{"compound": "amorphous SiO2 with 4.1×10¹⁴ OH/cm²", "system": "BCl3 adsorbed, slab cell with a surface area of 1.45 nm²", "method": "transition-state theory on r²SCAN+rVV10", "remark": "not checked against measurements; one patch of a glass that a learned potential made; the slab has a lower form", "Arrhenius activation energy of molecular desorption (250 °C) [eV]": 0.78, "log10 of the prefactor of molecular desorption in s⁻¹ (250 °C)": 17.3, "log10 of the rate constant of molecular desorption in s⁻¹ (150 °C)": 8.0, "log10 of the rate constant of molecular desorption in s⁻¹ (250 °C)": 9.8, "log10 of the rate constant of molecular desorption in s⁻¹ (350 °C)": 11.0, "log10 of the rate constant of molecular desorption in s⁻¹ (450 °C)": 11.8}